DFT results

HISS run on La₂Cu₃Ga₄Al (space group P-4m2) finished: density of states within about 0.4 eV of the Fermi level = 0.354 states/eV per atom
optB88-vdW run on FePdNi₆ (space group P-6m2) finished: density of states within about 0.4 eV of the Fermi level = 1.285 states/eV per atom, spin polarisation near the Fermi level = -60.71 %, largest spin moment on one atom = 2.856 μB